Computed values

We ran r²SCAN on the (103) surface plane of GdCo2Si2 (I4/mmm) (terminated by Co over Si) and found that its surface energy γ is 1.74 J/m².
We ran r²SCAN on the (001) surface plane of Ni2MnGa (I4/mmm) (terminated by a half layer of MnGa over 2 Ni) and found that its Mn surface-atom displacement along the outward normal, referenced to the slab center is -0.15 angstrom and its Ga surface-atom displacement along the outward normal, referenced to the slab center is -0.29 angstrom.
When the (10-10) surface of NiNb3S6 (P6322) (ending in half a plane of Nb2S4 over NiNb2S4) is calculated with r²SCAN, the isotropic surface stress f (tensile positive) is 0.1 N/m.
We ran r²SCAN on the (33-1) surface of MgBe2Se3 (Cc) (ending in Se over MgBe2Se) and found that its average surface energy of the two slab faces is 0.50 J/m², its offset of the empty surface band minimum below the bulk CBM is 0.12 eV and its mean direction-averaged surface stress (tensile positive) is 0.3 N/m.
When a self-localized hole in niningerite (magnesium monosulfide) is calculated with r²SCAN (remark: no self-trapped carrier was found), the polaron binding energy is 0.00 eV.
When F on Se's site in MgHgSe2 (P-4m2) (in the growth that favours it most) is calculated with r2SCAN+rVV10 with HSE06 band edges, the E_form (EF at midgap) is 0.85 eV.
We ran r2SCAN+rVV10 with HSE06 band edges on H at an interstitial site (H_i) in Sc3GaTe6 (Cmc21) and found that its (1−/1+) charge transition level above the VBM is 0.23 eV and its (1−/1+) charge transition level below the CBM is 0.83 eV.
We ran DD-RSH-CAM on a F substitutional on S (F_S) in ordered MgTe0.75S0.25 (Pmn21) and found that its (0/1+) charge transition level above the VBM is 2.70 eV, its (0/1+) charge transition level below the CBM is 1.33 eV, its (1−/0) charge transition level above the VBM is 2.79 eV and its (1−/0) charge transition level below the CBM is 1.24 eV.
When the (100) surface of BaIn2P2 (P21/m) (ending in In over P, from the bulk band edges) is calculated with HSE06, the electron affinity χ is 3.69 eV.
When interstitial H in CaAlTaO5 (C2/c) is calculated with r2SCAN with HSE06 band edges, the (1−/1+) charge transition level above the VBM is 4.39 eV and the (1−/1+) charge transition level below the CBM is 1.15 eV.
When a Sb substitutional on Te (Sb_Te) in InSiTe (R-3m) is calculated with HSE06, the (1−/0) charge transition level above the VBM is 0.03 eV and the (1−/0) charge transition level below the CBM is 0.87 eV.
When a Ba vacancy (V_Ba) in ordered Ba0.25Sr0.75F2 (Pm-3m) (in the growth that favours it most) is calculated with r2SCAN with HSE06 band edges (remark: further charges may be stable), the ΔEf(q = -1) with the Fermi energy at the VBM is 4.45 eV and the ΔEf(q = -2) with the Fermi energy at the VBM is 7.68 eV.
We ran r²SCAN on the (110) surface of Ba8HfTi7O24 (I4mm) (ending in half a plane of O over Ba4Ti4O4 and, on the other side, ending in half a plane of O over Ba4HfTi3O4) and found that its average surface energy of the two slab faces is 1.29 J/m², its ESS − EV (filled surface states) is 0.21 eV and its mean direction-averaged surface stress (tensile positive) is -0.2 N/m.
We ran r2SCAN+rVV10 on the (001) surface plane of EuUI6 (C2/c) (terminated by 3 I over EuU) and found that its on-site magnetic moment μ of the outermost Eu atoms is 6.70 μB and its on-site magnetic moment μ of the outermost U atoms is 2.27 μB.
When antisite Se on the In sublattice (Se_In) in In3AsSe6 (P-1) (site 2i at 0.35 0.64 0.64, in the growth that favours it most) is calculated with r2SCAN+rVV10 with HSE06 band edges, the E_form (EF at midgap) is 1.03 eV.
We ran r2SCAN+rVV10 on the (11-20) surface of Ba3YMnS6 (R-3c) (ending in 2 Ba over 2 S) and found that its surface energy γ is 0.65 J/m².
When the (01-12) surface plane of ordered Zr0.75Ti0.25Zn2 (R3m) (terminated by 2 Zr over 2 Zn) is calculated with r²SCAN, the vacuum work function is 3.59 eV.
When a Sb substitutional on Ge (Sb_Ge) in magnesium germanium nitride (Cm) (site 2a at 0.5 0 0.51, in equilibrium with the phases into which the crystal would decompose) is calculated with r2SCAN with HSE06 band edges (remark: further charges may be stable), the ΔEf(q = +1) with the Fermi energy at the VBM is 0.55 eV and the ΔEf(q = -1) with the Fermi energy at the VBM is 5.57 eV.
When H at an interstitial site (H_i) in ordered Mg0.5Cd0.5Te (R3m) (in the growth that favours it most) is calculated with r2SCAN+rVV10 with HSE06 band edges, the ΔEf(q = +1) with the Fermi energy at the VBM is 0.99 eV and the ΔEf(q = -1) with the Fermi energy at the VBM is 3.14 eV.
We ran r2SCAN+rVV10 with HSE06 band edges on Li on Cd's site in Mg2CdTe3 (Cc) (remark: further charges may be stable) and found that its emission linewidth at 300 K for electron capture by the 0 charge state is 0.35 eV.
When N on S's site in HfS2 (P63/mmc) is calculated with r2SCAN+rVV10 with HSE06 band edges (remark: further charges may be stable), the unpaired-spin count for q = 0 is 1 and the unpaired-spin count for q = -1 is 0.00.
We ran r2SCAN with HSE06 band edges on interstitial Ti in wurtzite AlN (P63mc) and found that its (0/1+) charge transition level above the VBM is 4.72 eV and its (0/1+) charge transition level below the CBM is 0.88 eV.
We ran r²SCAN on a self-localized hole in ordered In1.75Ga0.25O3 (C2/c) and found that its polaron binding energy is 0.38 eV, its level position above the VBM is 1.17 eV, its energy cost of the lattice distortion is 0.79 eV and its activation energy for hopping is 0.23 eV.
When a Cl substitutional on S (Cl_S) in TbSF (P4/nmm) is calculated with HSE06 (remark: 4f levels left out), the (0/1+) charge transition level above the VBM is 2.15 eV and the (0/1+) charge transition level below the CBM is 0.02 eV.